First-principles data

Calculations on the (011) surface of MgZn3S4 (Pm) (ending in MgZnS2 over Zn2S2, from the bulk band edges) with r2SCAN yield a conduction band minimum below the vacuum level of 3.18 eV.
With r2SCAN, we obtain for tetragonal Zr2Pt2GaBi(101) surface (I-42d) (top layer ZrBi, then Pt, from the bulk band edges) a conduction band minimum below the vacuum level of 3.17 eV.